Task: estimate the PBEsol result for CaMgFe6O10 [Amm2, orthorhombic] (remark: doubtful: the cell and its end members may not have kept one structure).
Answer: formation energy referenced to the Cmcm phases of CaFe3O5 and MgFe3O5 5.506 meV/atom

Task: estimate the HISS result for a (0001) slab of Ru2Co5 (roughly 14 Å in thickness, a {111} face of the cubic parent, outermost ruthenium substituted with iron).
Answer: theoretical band gap 0.0 eV

Task: estimate the PBEsol result for the (010) facet of ordered InP0.5As0.5 [Cm, monoclinic] (d_slab = 10.6 Å).
Answer: surface energy per unit area 0.6 J m⁻²

Q: What does PBEsol give for CePtSi [I4_1md, tetragonal]?
A: The average DOS within approximately ±0.2 eV of the Fermi level is 1.692 states/eV per atom.

Task: estimate the HSE06 result for Sc6TeO12 [R-3, rhombohedral].
Answer: theoretical Eg (direct) 5.571 eV

Task: estimate the r2SCAN result for the (100) surface of SrIrNiSb2 [P4/nmm] (9.1 Å film).
Answer: average DOS within approximately ±0.2 eV of the Fermi level 0.688 states/eV per atom

As measured, undoped Mg2SiO4 (forsterite, Pnma) has a band gap of 8.8 eV.
Task: estimate the HSE06 result for H substituting for O (site 1 of 4) in Mg2SiO4 [Cmc21] (1 in 24).
Answer: theoretical widest DOS gap near the Fermi level EF 4.576 eV, theoretical E_gap (HOMO-LUMO) 1.659 eV, total spin moment per cell 1 Bohr magnetons and largest local magnetic moment (spin contribution) 0.084 Bohr magnetons

Q: What does PBEsol give for Ca2AgCu3Sn4 [P-4m2]?
A: The average DOS within approximately ±0.4 eV of the Fermi level is 0.385 states/eV per atom.

Task: estimate the r2SCAN result for a neutral Ir vacancy in Rb4IrO4 [C2/m] (36-atom cell).
Answer: theoretical widest DOS gap near the Fermi level EF 0.320 eV and theoretical E_gap (HOMO-LUMO) 0.000 eV

Task: estimate the LDA result for beta-MoGe2 [I4/mmm].
Answer: average DOS within approximately ±0.4 eV of the Fermi level 0.263 states/eV per atom

Task: estimate the PBEsol result for a Mg_La⁰ center in MgLa2MoO6 [R-3, rhombohedral] (30-atom cell, μi = μi(pure element)).
Answer: E_form 2.7 eV

Q: What does PBEsol give for Ti2CoIrRh2 [P2/c]?
A: The average distance between Ir and its 12 nearest neighbours is 2.661 Å and the average distance between Co and its 12 nearest neighbours is 2.650 Å.

Task: estimate the PBEsol result for Ta substituting for Hf in Hf4RuRh3 [I4/mmm] (1 in 16).
Answer: average DOS within approximately ±0.4 eV of the Fermi level 0.813 states/eV per atom

Q: What does r2SCAN give for the (100) facet of ordered AlP0.8Sb0.2 [I-4, tetragonal] (d_slab = 4.4 Å)?
A: The theoretical Eg (direct) is 0.492 eV.

Task: estimate the SCAN+rVV10 result for a Sc_Hf center in ordered Hf0.5Zr0.5O2 [I4_1md, tetragonal] (1 out of 4) (remark: doubtful: the cells may differ in a second way, such as a distortion that only some of them made, so their differences needn't come from the stated change).
Answer: theoretical widest DOS gap near the Fermi level EF 3.689 eV and theoretical E_gap (HOMO-LUMO) 0.497 eV

Q: What does PET-OMat-S (machine-learned potential) give for Pd2NiGe4 [R-3m, rhombohedral]?
A: The formation energy is -0.2 eV per atom.

Task: estimate the r2SCAN result for a neutral S-on-Mo antisite (next to 4 S and 2 Se) in MoVS2Se2 [Pm] (24-atom cell, from the pure elements) (remark: doubtful: it includes the strain energy of another functional's geometry).
Answer: E_form 6.0 eV

Q: What does PBEsol give for Sc2SiO5 (scandium oxyorthosilicate) [I4_1/amd, tetragonal]?
A: The formation energy is -3.3 eV per atom.

Q: What does r2SCAN give for an Au_Mg⁰ center in Mg2Y3Au3Zn [Cm, monoclinic] (27-atom simulation cell)?
A: The avg. 1NN radial relaxation around the defect (+ outward, − inward) is -0.025 Å and the max. displacement of host atoms is 0.205 Å.

Q: What does PBEsol give for the (100) facet of UPAs [P4/nmm, tetragonal] (d_slab = 7.6 Å)?
A: The electron work function is 4.2 eV.

Task: estimate the r2SCAN result for a Vac_Te⁰ center (site 1 of 5) in Sn2Ge5Se2Te5 [Cm, monoclinic] (42-atom cell, μi = μi(pure element)).
Answer: E_form 2.2 eV

Q: What does revPBE0 give for ordered Si0.5Ge0.25Sn0.25 [I2_12_12_1, orthorhombic]?
A: The theoretical widest DOS gap near the Fermi level EF is 1.471 eV and the theoretical E_gap (HOMO-LUMO) is 1.471 eV.

Task: estimate the PBEsol result for In7FeP8 [P-4m2, tetragonal] (dopants far apart) (remark: doubtful: the moment doesn't fit the electron count, so bands are partly filled on this k-mesh).
Answer: total spin moment per cell 8.501 Bohr magnetons and largest local magnetic moment (spin contribution) 2.956 Bohr magnetons

Q: What does LDA give for a neutral Sn vacancy in SnGe3Te4 [Pm] (32-atom cell, from the pure elements) (remark: doubtful: it includes the strain energy of another functional's geometry)?
A: The E_form is 1.3 eV.